Simulation summary

monoclinic ZrO2 (space group P21/c), Au on Zr's site, in its lowest form at each charge
functional: HSE06
remark: not checked against measurements
lowest principal value of the elastic dipole (positive if it expands the crystal) (charge +1, Fermi level at the valence band top): -10.1 eV
middle principal value of the elastic dipole (positive if it expands the crystal) (charge +1, Fermi level at the valence band top): 0.7 eV
highest principal value of the elastic dipole (positive if it expands the crystal) (charge +1, Fermi level at the valence band top): 7.9 eV

amorphous-phase In₂O₃, O atom (bonded to 4 In; 3.19 Å from the defect) at interstitial H (charge -1; as H on metal; nearest metals In at 1.9 Å, In at 2.0 Å, In at 2.8 Å, In at 2.8 Å and In at 3.1 Å)
functional: HSE06 on r2SCAN geometries
remark: such values missed their lab check; a learned potential made the glass; usually not the lowest form at this charge; includes a lasting rearrangement of the glass; the sign means little, as η is near 1
quadrupole coupling C_Q of ¹⁷O: 2.56 MHz

wurtzite Al₀.₆₇Sc₀.₃₃N alloyed with Ga at 50% of the cation sites, cell and ions relaxed to zero stress, single Ga₂₄Sc₁₆Al₈N₄₈ SQS cell
functional: r2SCAN+rVV10
mean Born effective charge of N (perpendicular to c): -2.80 e
mean Born effective charge of N (along c): -2.95 e

amorphous In-Ga oxide (In:Ga = 1:2), In atom (neighbours O at 2.10, 2.16, 2.18, 2.21, 2.23 and 2.45 Å; nearest metal Ga at 3.18 Å; 4.3 Å from the defect) at an O vacancy (charge +1; the missing O was bonded to 1 In and 2 Ga; nearest metals Ga at 1.8 Å, Ga at 2.0 Å, In at 2.3 Å, In at 3.3 Å and Ga at 3.5 Å)
functional: r2SCAN
remark: not checked against measurements; a learned potential made the glass; it may ionize in a larger cell; this method's Ga and In couplings were 30 to 70% too small in two measured radicals; the isotropic part lacks core polarization; this form is never the stable one in HSE06
isotropic ¹¹⁵In hyperfine coupling: 145 MHz
principal ¹¹⁵In hyperfine value (smallest in size): 143 MHz
principal ¹¹⁵In hyperfine value (middle in size): 143 MHz
principal ¹¹⁵In hyperfine value (largest in size): 149 MHz

gas-phase dissociative ionization e⁻ + GaH2Ph → GaHPh⁺ + H + 2 e⁻
functional: PBE0-D3(BJ)//ωB97X-D3(BJ)
remark: not checked against measurements
thermochemical threshold energy at 0 K: 9.57 eV

amorphous 3:1:1 indium-gallium-zinc oxide, Ga atom (bonded to 4 O; 3.84 Å from the defect) at interstitial H (charge -1; as H on metal; nearest metals In at 1.8 Å, In at 2.2 Å, Ga at 2.6 Å, In at 2.8 Å and In at 3.4 Å)
functional: r2SCAN
remark: such values missed their lab check; a learned potential made the glass; usually not the lowest form at this charge; includes a lasting rearrangement of the glass
quadrupole coupling C_Q of ⁷¹Ga: 19.4 MHz
field-gradient asymmetry η: 0.56

interstitial-type O defect near the boundary of non-crystalline HfO₂ on non-crystalline InGaZn₄O₇, 0.5 Å into the amorphous InGaZn4O7 from interface 1, bonded to 1 Ga + 1 Hf + 1 O at charge 0, bonded to 1 Ga + 1 Hf + 2 Zn at charge -2
functional: HSE06
remark: one site in one model; the glass itself may hold the carrier; this method missed its lab check; includes rebonding
mass-weighted displacement ΔQ between the charge states (0/-2): 9.3 amu^½ Å

BHCl on the (211) surface of rhodium
functional: rev-vdW-DF2
remark: this method missed its lab check; some starts fell apart, so it may be short-lived
formation energy (against BH3(g), HCl(g) and H2(g)): -3.27 eV

aqueous conversion of [Co(CH2N5)(OH)(H2O)3] (trigonal bipyramidal, quartet, ligand bound by 1 ring N) to [Co(CH2N5)(OH)(H2O)4] (octahedral, quartet, ligand bound by 1 ring N), balanced by liquid water; ligand, in any protonation state: 5-aminotetrazolate
functional: ωB97M-V/SMD//B3LYP-D4 with no outer waters
remark: not checked against measurements
standard Gibbs energy change at 25 °C: 3.9 kJ/mol

Al(CH₃CH(CH₂)CH₃)2(acac)* → Al(CH₃CH(CH₂)CH₃)2* + acac* on the Al/Ir-terminated IrAl(110) surface, acac: acetylacetonate
functional: rev-vdW-DF2
remark: this method puts whole depositions too far uphill
reaction energy (each species adsorbed separately): 0.17 eV

(001) face of bare monoclinic WO₃, ordered monolayer of the amine C12H27N (R-NH2 → RNH2*, R = dodecyl)
functional: optB88-vdW on rev-vdW-DF2 geometries
remark: this kind of calculation missed its lab check
packing density with the lowest energy per molecule (out of 1.84 and 3.69): 3.69 molecules/nm²

H_i defect in amorphous In-Ga-Zn oxide, cation ratio In:Ga:Zn = 1:4:1, 174-atom cell, configuration 7
functional: HISS + transition-state theory with r2SCAN prefactors
remark: a learned potential made the glass; the activation energy is too high, to judge by measurements
log10 of the defect's diffusivity in cm²/s (charge +1, at 100 °C): -20.8
log10 of the defect's diffusivity in cm²/s (charge +1, at 200 °C): -16.8
log10 of the defect's diffusivity in cm²/s (charge +1, at 300 °C): -14.2
log10 of the defect's diffusivity in cm²/s (charge +1, at 400 °C): -12.4

amorphous Ga-Zn oxide (Ga:Zn = 5:1), O atom (neighbours Ga at 1.88 Å (which has 4 O), Zn at 2.08 Å (4 O), Ga at 2.10 Å (4 O), Ga at 2.15 Å (6 O); 2.76 Å from the defect) at an O vacancy (charge +1; the missing O was bonded to 3 Ga and 1 Zn; nearest metals Ga at 1.6 Å, Ga at 1.9 Å, Zn at 2.6 Å, Ga at 2.8 Å and Ga at 3.6 Å)
functional: HSE06 on r2SCAN geometries
remark: a learned potential made the glass; this form is never the stable one in HSE06
net s spin on the atom (in its PAW sphere): 0.004 electrons
net p spin on the atom (in its PAW sphere): 0.046 electrons

clean ruthenium (0001) surface, tetrakis(dimethylamido)hafnium adsorbed, 10 Pa gas pressure, 1.01 nm² cell
functional: transition-state theory on rev-vdW-DF2//r2SCAN+rVV10
remark: this method missed its lab check on desorption; crowded by its periodic images
log10 of the equilibrium fractional coverage by the intact molecule, ignoring reactions (250 °C): 0.0

amorphous indium-zinc oxide (1:1 In:Zn), Zn atom (bonded to 5 O; to 4 O without the defect; 3.95 Å from the defect) at interstitial H (charge -1; as a hydroxyl; nearest metals In at 2.6 Å, In at 2.6 Å, Zn at 2.7 Å, In at 2.7 Å and In at 2.9 Å)
functional: r2SCAN
remark: not checked against measurements; a learned potential made the glass; it may ionize in a larger cell; metals trap two of the electrons, and in HSE06 such forms are almost never as stable as charge +1; without the cell's charged background, about 0.2 eV higher per unit of positive charge; with the core hole its sign may differ
initial-state Zn 1s binding-energy shift (relative to its element's mean in the defect-free film): 0.08 eV
initial-state Zn 1s binding-energy shift (relative to the same atom without the defect): -0.11 eV

a-Al₂O₃ with OH coverage of 7.2 nm⁻², C atom (bonded to O and 2 C; C-O 1.25 Å, C-C 1.39 to 1.54 Å) of intact adsorbed hexafluoroacetylacetone (enol), θ = 0.90 nm⁻²
functional: r2SCAN ΔSCF on r2SCAN+rVV10 geometries
remark: not checked against measurements; one small patch, and a learned potential made the glass; the surface is metastable, as it has a lower form; less sure, as electrons probably drifted into a level that the hole pulls down
core-level C 1s binding-energy shift (relative to C bonded to O and 2 C in gaseous Hhfac, 1.23, 1.43 and 1.54 Å from its heavy neighbours): -1.40 eV
final-state (screening) part of the C 1s shift (relative to C bonded to O and 2 C in gaseous Hhfac, 1.23, 1.43 and 1.54 Å from its heavy neighbours): -1.33 eV